{"compound": "a-InGaZnO4 at a low density of 5.53 g/cm³", "system": "O atom (bonded to 3 In and 1 Ga; 3.64 Å from the defect) at interstitial H (charge +1; as a hydroxyl; nearest metals Ga at 2.3 Å, In at 2.8 Å, In at 2.9 Å, In at 3.2 Å and In at 3.3 Å)", "method": "r2SCAN", "remark": "not checked against measurements; a learned potential made the glass; without the cell's charged background, about 0.2 eV higher per unit of positive charge; with the core hole its sign may differ", "initial-state ΔBE(O 1s) vs. the O mean in the defect-free film [eV]": -0.02, "O 1s binding energy shift in the initial-state approximation, relative to the same atom without the defect [eV]": 0.04}
{"compound": "reaction MoO(EtCp)* → MoO* + (EtCp)* on Mo(110)", "method": "optB88-vdW//rev-vdW-DF2", "remark": "this method puts whole depositions too far uphill", "reaction energy for separately adsorbed reactants and products [eV]": 0.47}
{"compound": "amorphous mixed oxide of indium, gallium and zinc in the atomic proportions 3:1:2", "system": "Ga atom (bonded to 4 O; 3.58 Å from the defect) at an O vacancy (charge +2; the missing O was bonded to 1 In and 2 Zn; nearest metals Zn at 2.2 Å, In at 2.6 Å, Zn at 2.9 Å, Zn at 3.2 Å and In at 3.2 Å)", "method": "r2SCAN", "remark": "such values missed their lab check; a learned potential made the glass", "⁷¹Ga quadrupolar coupling constant C_Q [MHz]": -12.6, "electric-field-gradient (EFG) asymmetry η": 0.65}
{"compound": "amorphous mixed oxide of indium, gallium and zinc in the atomic proportions 1:3:2", "system": "Zn atom (neighbours O at 1.90, 1.94, 2.02 and 2.15 Å; nearest metal Zn at 2.78 Å; 1.58 Å from the defect) at an O vacancy (charge +1; the missing O was bonded to 2 Ga and 2 Zn; nearest metals Zn at 1.6 Å, Ga at 1.8 Å, Ga at 2.3 Å, Zn at 2.4 Å and Ga at 3.4 Å)", "method": "LAK on r²SCAN geometries", "remark": "not checked against measurements; a learned potential made the glass; the isotropic part lacks core polarization; this form is never the stable one in HSE06", "isotropic value of the ⁶⁷Zn hyperfine A tensor [MHz]": 44.6, "principal ⁶⁷Zn hyperfine coupling constant of smallest magnitude [MHz]": 38.4, "principal value of A(⁶⁷Zn) with the second-largest magnitude [MHz]": 40.0, "principal ⁶⁷Zn hyperfine coupling constant of largest magnitude [MHz]": 55.6}
{"compound": "Ru(0001), with a quarter layer of O in hcp hollows (2×2)", "system": "surface Ru atom (bonded to 9 Ru, and to N of the adsorbate; 1.1 Å below the adsorbate-free surface's top heavy atom; one of 2 alike) beside reacted Sn(NMe2)4 (split into C6H18N3Sn (on Ru) and C2H6N (on Ru)), coverage 0.99 per nm²", "method": "PBEsol ΔSCF on r²SCAN+rVV10 geometries", "remark": "its lab check passed, but had no case like this; other products may be lower", "Ru 3d5/2 binding energy (referenced to the Fermi level, calibrated to one measured line) [eV]": 279.75, "binding energy offset of the ruthenium 3d5/2 photoemission peak from the substrate's own peak [eV]": -0.25}
{"compound": "α-cristobalite SiO2(101) with 4.9 single silanols per nm²", "system": "C atom (bonded to H, O and 2 C; one of 4 alike) of intact adsorbed Hf(OiPr)4, coverage 0.61 per nm²", "method": "HSE06 ΔSCF on r²SCAN+rVV10 geometries", "remark": "its lab check passed, but had no case like this; at best metastable, as a reacted form is lower", "binding energy E_b of the carbon 1s level with respect to the vacuum level of the surface without adsorbates (calibrated to one measured line) [eV]": 291.67}
{"compound": "interstitial hydrogen near the interface of SiO2 with Si0.75Ge0.25(001) pseudomorphically strained to Si", "system": "5.6 Å into the amorphous SiO2 from interface 1, bonded to 1 O at charge +1, bonded to 1 Si at charge -1, Fermi level at the VBM of Si0.75Ge0.25, against H2 molecules", "method": "HISS", "remark": "one site in one model; not checked against measurements", "defect formation energy E_f for q = +1 [eV]": 1.01, "defect formation energy E_f for q = 0 [eV]": 2.44}
{"compound": "corundum-type gallium oxide", "system": "point defect C_O, C shifted off its lattice site (interstitial-like, adjacent vacancy), net defect charge +4, no phonon scattering by carriers, direction-averaged", "method": "HSE06 (partly with r²SCAN force constants) + T-matrix and Boltzmann transport", "remark": "the same calculation in r2SCAN missed its lab check on dopants that give free carriers; the defect's scattering is probably a little low", "lattice contribution to the thermal conductivity at room temperature with 1 × 10¹⁷ defects per cm³ [W/(m·K)]": 14.7, "κ_lat(300 K) at a defect concentration of 1×10¹⁸ cm⁻³ [W/(m·K)]": 14.5, "lattice heat conductivity for 1 × 10¹⁹ defects per cubic centimeter at room temperature [W/(m·K)]": 13.4, "lattice heat conductivity for 1 × 10²⁰ defects per cubic centimetre at room temperature [W/(m·K)]": 8.99, "κ_L at room temperature with 1 × 10²¹ defects/cm³ [W/(m·K)]": 4.10}
{"compound": "CHNH adsorbed on Ni/Si-terminated NiSi(111)", "method": "rev-vdW-DF2", "q_Bader(ads) [e]": -1.80, "work function change upon adsorption at one adsorbate per 1.16 nm² [eV]": -0.40, "maximum harmonic vibrational wavenumber of the adsorbate [cm⁻¹]": 3370}
{"compound": "splitting of chemisorbed HCO into adsorbed CO and a hydrogen adatom on Si-terminated NbSi2(10-12)", "method": "harmonic transition-state theory on rev-vdW-DF2", "remark": "this method missed its lab check on barriers; the surface itself rearranges", "lg(k_fwd/s⁻¹) at 200 °C": 3.4, "lg(k_fwd/s⁻¹) at 300 °C": 5.2, "lg(k_fwd/s⁻¹) at 400 °C": 6.4, "log10 of the reverse rate coefficient in s⁻¹ per surface site at 300 °C, for unit coverages of the reacting species": 1.0}
{"compound": "AlSb", "space_group": "F-43m", "system": "antiphase boundary on (112), mean of two inequivalent boundaries", "method": "LDA on r²SCAN geometries", "remark": "not checked against measurements; the two boundaries charge each other, so it depends on their spacing", "fault energy per unit area [mJ/m²]": 555}
{"compound": "one Cr atom on free-standing monolayer 1T-SnS2 with one S vacancy in the upper face", "method": "HSE06+rVV10 on r²SCAN+rVV10 geometries", "remark": "the same calculation in r2SCAN+rVV10 missed its lab check", "transition-state energy for penetration relative to the free atom [eV]": -1.36, "energy relative to an adatom on the pristine sheet at the transition state for passing through [eV]": 1.44}
{"compound": "ordered Ga0.125Al0.875N", "space_group": "Cm, #8", "system": "point defect Ti_Ga, atomically ordered alloy, each species in equilibrium with its pure elemental phase", "method": "HSE06", "remark": "a hybrid suits this metal reservoir poorly; not checked against measurements", "midgap formation energy [eV]": -1.66, "lowest-formation-energy charge state at midgap [e]": 1, "energy of formation for net charge +1 with the electron chemical potential at the VBM [eV]": -4.27, "energy of formation for net charge 0 with the electron chemical potential at the VBM [eV]": -0.75, "energy of formation for net charge -1 with the electron chemical potential at the VBM [eV]": 4.16}
{"compound": "gas-phase dissociative ionization e⁻ + GaMe3(CO) → GaMe3 + CO⁺ + 2 e⁻", "method": "CCSD(T)//ωB97X-D3(BJ)", "remark": "not checked against measurements", "0 K thermochemical threshold energy [eV]": 14.16}
{"compound": "gas-phase dissociative ionization e⁻ + Si(O)Me → SiO + CH3⁺ + 2 e⁻", "method": "PBE0-D3(BJ)//ωB97X-D3(BJ)", "remark": "not checked against measurements", "0 K thermochemical threshold energy [eV]": 11.13}
{"compound": "O vacancy near the amorphous SiO2/amorphous InGaZnO4 interface (model 2)", "system": "5.4 Å into the amorphous SiO2 from interface 1, total charge 0, reaction: Si-Si + H2S → Si-SH + H-Si", "method": "r²SCAN+rVV10", "remark": "one path at one site in one model; an end point may not be fully relaxed; more than one step, with one saddle converged; the path dips below its start; not checked against measurements", "energy barrier from the initial state to the transition state [eV]": 2.04}
{"compound": "gaseous Si(CF3)Cl2", "system": "name: dichloro(trifluoromethyl)silicon", "method": "ωB97M-V without VV10//ωB97X-D3(BJ)", "remark": "not checked against measurements", "orientationally averaged static electronic polarizability [Å³]": 10.5}
{"compound": "dissociation of adsorbed SiH2I2 into adsorbed SiHI2 and adsorbed H on the Si-terminated (021) surface of C49-TiSi2 (indexed with a < c < b)", "method": "RPBE//rev-vdW-DF2", "remark": "not checked against measurements; the surface itself rearranges", "reaction energy for separately adsorbed reactants and products [eV]": -0.43}
{"compound": "ordered Hf0.5Zr0.5O2", "space_group": "P21, #4", "system": "point defect Zn_i, atomically ordered alloy, each species in equilibrium with its pure elemental phase", "method": "r²SCAN with HSE06 band edges", "remark": "a lower state may be missing; not checked against measurements", "midgap formation energy [eV]": 2.87, "lowest-formation-energy charge state at midgap [e]": 2}
{"compound": "ruthenium aluminide", "space_group": "Pm-3m, #221", "system": "point defect V_Al", "method": "r²SCAN + defect scattering theory", "remark": "not checked against measurements; it's magnetic in only some functionals", "residual resistivity increase per at.% of defects, dilute limit [μΩ cm per at.%]": 9.04}
{"compound": "substitutional Cl at the O site in a-InGaZnO with In:Ga:Zn = 1:1:2", "system": "O site coordinated by two Zn (1.98, 2.13 Å) and two In (2.11, 2.21 Å) in the pristine host", "method": "r2SCAN", "remark": "a learned potential made the glass; not checked against measurements; one site in one model; in a larger cell the conduction band may take its electrons", "transition level ε(1+/1-) measured down from the CBM [eV]": -1.45}
{"compound": "monoclinic hafnium oxide", "system": "point defect C_Hf, C shifted off its lattice site (interstitial-like, adjacent vacancy), net defect charge -4, no phonon scattering by carriers, direction-averaged", "method": "PBEsol (partly with r²SCAN force constants) + T-matrix and Boltzmann transport", "remark": "the same calculation in r2SCAN missed its lab check on dopants that give free carriers; the defect's scattering is probably a little low; the host's anharmonic force constants fit less well than usual", "lattice contribution to the thermal conductivity at room temperature with 1 × 10¹⁷ defects per cm³ [W/(m·K)]": 13.1, "κ_lat(300 K) at a defect concentration of 1×10¹⁸ cm⁻³ [W/(m·K)]": 13.0, "lattice heat conductivity for 1 × 10¹⁹ defects per cubic centimeter at room temperature [W/(m·K)]": 12.2, "lattice heat conductivity for 1 × 10²⁰ defects per cubic centimetre at room temperature [W/(m·K)]": 8.34, "κ_L at room temperature with 1 × 10²¹ defects/cm³ [W/(m·K)]": 3.56}
{"compound": "scandium trialuminide", "space_group": "Pm-3m, #221", "system": "unsupported 1.18-nm-thick nanosheet with (111) faces, made, 5 atomic planes, ordered array of 3.5 O adatoms per nm² on the upper surface, at 300 K, current flow in the [1-21] direction", "method": "RPBE on rescaled r²SCAN geometries", "remark": "not checked against measurements", "G_ball/W (ΔE_F = -0.2 eV) [G₀/nm]": 5.96, "G_ball/W (ΔE_F = -0.1 eV) [G₀/nm]": 5.36, "G_ball/W (ΔE_F = +0.1 eV) [G₀/nm]": 5.17, "G_ball/W (ΔE_F = +0.2 eV) [G₀/nm]": 5.20}
{"compound": "gas-phase reaction NiCp(allyl) → Ni(allyl) + Cp", "method": "a collision-limit estimate on r²SCAN-D4//PBE0-D3(BJ)", "remark": "not checked against measurements", "log₁₀ of the upper-bound high-pressure-limit rate coefficient in s⁻¹ at 200 °C": -24.4, "log₁₀ of the upper-bound high-pressure-limit rate coefficient in s⁻¹ at 300 °C": -16.6, "log₁₀ of the upper-bound high-pressure-limit rate coefficient in s⁻¹ at 400 °C": -11.1}
{"compound": "the gas-phase dissociative electron attachment e⁻ + VCl3(NMe2) → VCl2(NMe2) + Cl⁻", "method": "PBE0-D3(BJ)//ωB97X-D3(BJ)", "remark": "not checked against measurements", "0 K thermochemical threshold energy [eV]": -0.10}
{"compound": "splitting of a free RuO2F molecule into neutral RuO2 and F fragments", "method": "ωB97M-V//ωB97X-D3(BJ)", "remark": "not checked against measurements", "bond strength (BDE, 0 K) [eV]": 3.86}
{"compound": "OH-terminated amorphous Al2O3 (7.2 OH nm⁻²)", "system": "C atom (bonded to 2 H and 2 F) of intact adsorbed CH2F2, areal coverage of 0.90 per square nanometer", "method": "PBEsol ΔSCF on r²SCAN+rVV10 geometries", "remark": "its lab check passed, but had no case like this; one small patch, and a learned potential made the glass; the surface is metastable, as it has a lower form; less sure, as electrons probably drifted into a level that the hole pulls down", "binding energy E_b of the carbon 1s level with respect to the vacuum level of the surface without adsorbates (calibrated to one measured line) [eV]": 295.53}
{"compound": "Σ21 (4-21)[11-2] symmetric tilt grain boundary in rock-salt MgO", "method": "HSE06", "remark": "from thin grains and few k-points, so it can be tenths of an eV off", "theoretical band gap [eV]": 5.00, "highest occupied eigenvalue relative to the bulk VBM [eV]": 0.06, "lowest unoccupied level relative to the bulk CBM [eV]": -1.48}
{"compound": "gaseous pyrazole", "method": "ωB97X-D3(BJ)", "internuclear distance of the N–H bond [Å]": 1.005}
{"compound": "loss of one H atom from adsorbed CH3C(CH)NH2 to the Rh(111) surface, leaving CH3C(C)NH2* and H*", "method": "r²SCAN+rVV10//rev-vdW-DF2", "remark": "not checked against measurements; the slab's lower magnetic state isn't used", "reaction energy for separately adsorbed reactants and products [eV]": -0.23}
{"compound": "the gas-phase dissociative ionization e⁻ + CuCl(SMe2) → Cu(SMe2) + Cl⁺ + 2 e⁻", "method": "CCSD(T)//ωB97X-D3(BJ)", "remark": "not checked against measurements", "0 K thermochemical threshold energy [eV]": 17.98}
{"compound": "clean TiO2 anatase (101)", "system": "ordered monolayer of the sulfonic acid C8H18O3S (R-SO3H → RSO3* + H*, R = octyl, H* on a surface anion), coverage 2.58 molecules nm⁻², 1 per surface cell", "method": "optB88-vdW on rev-vdW-DF2 geometries", "remark": "not checked against measurements", "per-molecule reaction energy ΔE_r (from the uncoated surface and gaseous reactant, ΔE_r < 0 favorable) [eV]": -2.84}